{"compound": "α-cristobalite SiO2(101) with 4.9 single silanols per nm²", "system": "O atom (in BClHO; bonded to H and B; accepting an H bond from O, donating an H bond to O) of the adsorbed product of the step O-BCl2* + H2O → O-BCl(OH)* + HCl (earlier: BCl3 binds at O-H and loses Cl as HCl), coverage 0.61 per nm²", "method": "PBEsol ΔSCF on r²SCAN+rVV10 geometries", "remark": "its lab check passed, but had no case like this; the product may have lower forms", "oxygen 1s ionisation energy referred to the adsorbate-free surface's vacuum level after calibration against a single measured line [eV]": 538.75, "oxygen 1s core-electron binding energy shift (ΔCEBE) from the same level in the substrate [eV]": 0.80}
{"compound": "fluorinated monoclinic HfO2(-111), with 18.3 F per nm²", "system": "surface O atom (bonded to 3 Hf; 3.3 Å below the adsorbate-free surface's top heavy atom; one of 2 alike) beside intact adsorbed Hf(NMe2)4, coverage 0.76 per nm²", "method": "PBEsol ΔSCF on r²SCAN+rVV10 geometries", "remark": "its lab check passed, but had no case like this; the surface is metastable, as it has a lower form; a bond of the surface opens", "oxygen 1s ionisation energy referred to the adsorbate-free surface's vacuum level after calibration against a single measured line [eV]": 537.48, "oxygen 1s core-electron binding energy shift (ΔCEBE) from the same level in the substrate [eV]": -0.35}
{"compound": "(0001)-oriented α-Al2O3 with its surface hydroxylated to 15.3 bridging OH per nm²", "system": "O atom (in CH3O3S, which has no bond to the surface; bonded to S; accepting an H bond from O; one of 2 alike) of reacted MeSO3H (split into CH3O3S (with no bond to the surface) and H (on O)), at a coverage of 0.73/nm²", "method": "PBEsol ΔSCF on r²SCAN+rVV10 geometries", "remark": "its lab check passed, but had no case like this; other products may be lower", "oxygen 1s ionisation energy referred to the adsorbate-free surface's vacuum level after calibration against a single measured line [eV]": 535.96, "oxygen 1s core-electron binding energy shift (ΔCEBE) from the same level in the substrate [eV]": 1.62}
{"compound": "a-InGaZnO4 (6.9 OH/nm²)", "system": "surface O atom (bonded to 2 H and In; donating an H bond to Cl, donating an H bond to O; 0.2 Å above the adsorbate-free surface's top heavy atom) beside intact adsorbed BCl3, at a coverage of 0.86/nm²", "method": "HSE06 ΔSCF on r²SCAN+rVV10 geometries", "remark": "its lab check passed, but had no case like this; one small patch, and a learned potential made the glass; the surface is metastable, as it has a lower form; a bond of the surface opens", "oxygen 1s ionisation energy referred to the adsorbate-free surface's vacuum level after calibration against a single measured line [eV]": 538.57, "oxygen 1s core-electron binding energy shift (ΔCEBE) from the same level in the substrate [eV]": 4.04}